DFT results

compound & theory & remark & ΔE_rxn (species adsorbed separately) [eV] \\
\hline
NH3* + F* -> NH2* + HF* on Mo/Si-terminated tetragonal MoSi2 (110) & RPBE//rev-vdW-DF2 & not checked against measurements & 1.07 \\
O-transfer step from adsorbed HCHO to the Rh(100) surface, HCHO* → CH2* + O* & RPBE//rev-vdW-DF2 & not checked against measurements & 0.06 \\